DFT results

Within r2SCAN, scheelite-type YVO4 is found to have an E_form of -3.27 eV atom⁻¹. Within r²SCAN+DMFT at 600 K with U = 7 eV and a fixed double counting, paramagnetic, Ni4Pd4Cu (space group I4/mmm, no. 139) (u: 7.0, double counting: fixed, bands: r2scan, kelvin: 600) is found to have a paramagnetic DMFT band gap of 0.0 eV, a largest screened local moment along one axis from paramagnetic DMFT of 0.43 μB and a largest single-axis instantaneous local moment from dynamical mean-field theory of 1.05 μB. Cr2SnTe5 (space group R-3m, no. 166) was studied in r²SCAN+rVV10, where its E_form equals -0.34 eV atom⁻¹. Mn2Ta9S6 (space group P-62m, no. 189) was studied in r²SCAN+rVV10, where its E_form equals -0.77 eV atom⁻¹. A (010)-oriented surface of CaTiN2 (space group Pmmn, no. 59) was studied in r2SCAN, where its specific surface energy equals 1.28 J/m2. Within PBEsol, VCoAu (space group P4/nmm) (remark: the magnetic order is undecided) is found to have a net magnetization of 0.00 Bohr magnetons per atom. Within r²SCAN+rVV10, La3MoS6 (space group P2_1/m, no. 11) is found to have a maximum atomic magnetic moment μ_max of 1.32 μB, a net magnetization of 0.00 T and an energy of the lowest non-ferromagnetic order relative to the ferromagnetic state of -150 meV per magnetic atom. A (100)-oriented surface of CaHgGe (space group Pnma, no. 62) was studied in r²SCAN+rVV10, where its specific surface energy equals 0.89 J/m2. Within r2SCAN, a (100)-oriented surface of Ti4MnInGa2 (space group P4/mmm, no. 123) is found to have a specific surface energy of 1.59 J/m2. Within r2SCAN, a (110)-oriented surface of L12 Co3Pt is found to have a work function φ of 4.63 eV. Within HSE06, HfSe2S (space group P21/m) is found to have a calculated energy gap of 1.07 eV. InTi3N5 (space group Cmcm, no. 63) was studied in r2SCAN, where its E_form equals -1.22 eV atom⁻¹. CoWO4(CO2) (space group Pc, no. 7) was studied in r²SCAN+U+rVV10, where its average volume per atom equals 16.8 Å^3/atom. Within HSE06 with spin-orbit coupling, Ba4Ag2PbBi2Te4Se2 (space group R-3m) is found to have a calculated energy gap of 0.13 eV. Within r2SCAN, Lu2ZrO5 (space group P-1, no. 2) is found to have an E_form of -3.82 eV atom⁻¹. Within r²SCAN+U with independent particles and r²SCAN+U's gap, monoclinic V2O3 (gap: own, wavelength: 589, thickness: 500) is found to have a variation of the optical absorption onset with polarisation of 0.27 eV, a linear absorption coefficient at a wavelength of 589 nm of 13.29 per μm, a theoretical maximum solar cell efficiency for a film 500 nm thick of 23.1 % and an independent-particle electronic dielectric constant of 7.65. Within r2SCAN, Ba2SnO3 (space group P6_3, no. 173) is found to have an average volume per atom of 21.0 Å^3/atom. Mg2Cd4Ge3 (space group Immm, no. 71) was studied in r²SCAN+rVV10, where its incompressibility equals 59 GPa. Within r2SCAN, FeNi3As8 (space group P2/m, no. 10) is found to have an incompressibility of 122 GPa. MnFe2O4 (space group P4_122, no. 91) was studied in r²SCAN+U, where its maximum atomic magnetic moment μ_max equals 4.12 μB, its net magnetization equals 0.76 T and its energy of the lowest non-ferromagnetic order relative to the ferromagnetic state equals -269.3 meV per magnetic atom. Measurements on MnFe2O4 (Fd-3m) find a saturation magnetisation of 0.515 T (298 K). Measurements on MnFe2O4 (spinel, Fd-3m) find an ordered moment of 4.6 μB (powder, for Mn, 4.2 K, mean over tetrahedral A site, about 81% Mn, rest Fe, neutron diffraction). Within r2SCAN, Ca3O2 (space group P4/nmm, no. 129) is found to have an average volume per atom of 18.5 Å^3/atom. Ir2AsO5 (space group Pnma, no. 62) was studied in r²SCAN+rVV10, where its maximum atomic magnetic moment μ_max equals 0.19 μB, its net magnetization equals 0.00 T, its spin polarization ratio at the Fermi energy (absolute value) equals 0.00 % and its energy of the lowest non-ferromagnetic order relative to the ferromagnetic state equals -6 meV per magnetic atom. Within r²SCAN+U, KMnO2 (space group Cmcm, no. 63) is found to have an incompressibility of 41 GPa. Ho2Ir6B (space group Fm-3m, no. 225) was studied in r2SCAN, where its incompressibility equals 246 GPa. Within r²SCAN+rVV10, Mn2ZrS4 (space group P4122) is found to have a ρ_calc of 3.78 g/cm³ and an E_coh per atom of 4.99 eV atom⁻¹. Within r2SCAN, YAuF6 (space group I4/m) is found to have an E_form of -2.80 eV atom⁻¹. Within r2SCAN, Mn2Pd4As (space group P-4m2, no. 115) (remark: not an altermagnet) is found to have a current spin polarization along the optimal direction of 0.00 %, a largest altermagnetic splitting between spin-up and spin-down bands of 0.00 eV and an average altermagnetic (AM) splitting of opposite-spin bands of 0.000 eV. Within r²SCAN+U, Li5Mn7O16 (space group P2/m, no. 10) is found to have an E_form of -2.06 eV atom⁻¹. Fe4Rh3Pd (space group P4/mmm, no. 123) was studied in r2SCAN, where its incompressibility equals 203 GPa. Within r2SCAN, Sc2WO5 (space group Pmm2, no. 25) is found to have an E_form of -2.95 eV atom⁻¹. Within r2SCAN, a (210)-oriented surface of Ba2ThGeO6 (space group Fm-3m, no. 225) is found to have a specific surface energy of 1.01 J/m2. Within r²SCAN+DMFT at 600 K, MgV2Se3 (space group P-6m2, no. 187) is found to have a fractional character of one magnetic ion type at the poorer band-gap edge from DMFT of 88 %.